Simulation summary

Within GGA-PBEsol, the neutral Gd vacancy in monoclinic BiGdO3 in Cm, #8 (30-site supercell) is found to have a net spin moment of the cell of 34 μB and a largest spin moment on one atom of 6.840 μB. Within GGA-PBEsol, a Mn atom occupying a Nb lattice site (site 1 of 2) in monoclinic Ni5Nb3Sb5 in C2, #5 (substitution level 1/6) (remark: doubtful: it relaxed to a cell whose proportions differ from the given one's by over 8%) is found to have a net spin moment of the cell of 2.077 μB and a largest spin moment on one atom of 3.039 μB. A Ge atom occupying a Si lattice site (site 6 of 6) in triclinic PdSi3P2 in P1, #1 (substitution level 1/18) was studied in GGA-PBEsol, where its substitution energy equals 0.35 eV. Ta substituting for Ca in CaCu2Zn3 in P6/mmm (1 in 6) was studied in GGA-PBEsol, where its density of states within about 0.4 eV of the Fermi level equals 0.425 states/eV per atom. The neutral Ag vacancy (site 1 of 2) in tetragonal CdAg2GeTe4 in I-4, #82 (32-site supercell) was studied in GGA-PBEsol, where its calculated gap between filled and empty levels equals 0.000 eV. Within HSE, tetragonal Sr4Sb2O(100) in I4mm, #107 (9.9 Å thick film) is found to have an electron affinity of 2.19 eV. tetragonal FeYGe in I4/mmm, #139 was studied in DFT-LDA, where its density of states within about 0.2 eV of the Fermi level equals 0.555 states/eV per atom, its largest spin moment on one atom equals 0.001 μB and its spin polarisation near the Fermi level equals -28.67 %. Within HSEsol, hexagonal Al3Ga2CuY3(10-10) in P-62m, #189 (17.9 Å thick film) is found to have a calculated band gap of 0.00 eV. Within r²SCAN, monoclinic AuBS2 in P21, #4 is found to have an elastic Debye temperature of 285.2 K. The neutral Si vacancy in tetragonal Ag2CaGeSi in I4mm, #107 (supercell size: 25 atoms, reference: pure elements) was studied in r²SCAN, where its defect formation energy equals 1.16 eV. Within DFT-LDA, Na2PdCl6 in R-3 is found to have a hole mass (harmonic mean over directions) of 4.209 m_e. Within SCAN+rVV10, Ge substituting for As in BaTa2As2O11 in R-3m (12.5% Ge) is found to have a net spin moment of the cell of 1 μB. monoclinic NpLi2Na2O5(010) in Cm, #8 (6.7 Å thick film) was studied in PBEsol+U, where its net moment equals 0.10 μB per atom. The (110) surface of NbV4W5 in P4/mmm (4.4 Å film) was studied in DFT-LDA, where its work function equals 4.49 eV. A nanosheet of monoclinic Pt3SnS2Se6 in Pm, #6 (1-layer) was studied in r2SCAN+D3(BJ) (remark: doubtful), where its ionization potential equals 5.88 eV. orthorhombic CsCNSe(010) in Pnma, #62 (15.9 Å thick film) was studied in HSE, where its electron affinity equals 1.11 eV.